[DFT (PBEsol)] GaIn5Te4Se2, 2D slab, under an in-plane biaxial strain of +2%: avg. NN distance rNN = 2.691 Å, z_max − z_min of the atomic positions = 5.601 Å, shortest Se–X distance (X in the first shell) = 2.489 Å, first-shell Se bond distance (max.) = 2.693 Å
[PBE+D3(BJ)] SnCuO2 [P4mm], uniaxial ε_[001] = +4.5%, ε⊥ = 0: avg. NN distance rNN = 2.036 Å, shortest Cu–X distance (X in the first shell) = 1.962 Å, first-shell Cu bond distance (max.) = 1.962 Å
[DFT (PBE)] TiHfSi2 [Pmn2_1], under biaxial strain of -2.25% in the (001) plane, other dimensions fixed: avg. NN distance rNN = 2.495 Å, shortest Ti–X distance (X in the first shell) = 2.532 Å, first-shell Ti bond distance (max.) = 2.758 Å
[DFT (PBEsol)] BiSbTe3, sheet, +0.8% biaxial strain in its plane: avg. NN distance rNN = 3.041 Å, z_max − z_min of the atomic positions = 7.362 Å, shortest Bi–X distance (X in the first shell) = 3.039 Å, first-shell Bi bond distance (max.) = 3.224 Å